Simulation summary

rVV10 run on Xe (space group Fm-3m, no. 225) finished: electron band mass = 0.35 m_e